Simulation summary

r²SCAN+rVV10 gives Cu2O3 (Cmmm) a N(E) within ~0.4 eV of E_F of 0.345 states/eV per atom, a spin polarization around the Fermi energy of -17.12 % and a maximum site-projected spin moment of 0.711 Bohr magnetons.
r²SCAN+rVV10 predicts that a Pb_V center in MgV2O4 (I41/amd, #141) (1 out of 8) has a N(E) within ~0.4 eV of E_F of 0.325 states/eV per atom, a spin polarization around the Fermi energy of 12.52 %, a total magnetic moment per cell of 1.089 Bohr magnetons and a maximum site-projected spin moment of 1.576 Bohr magnetons.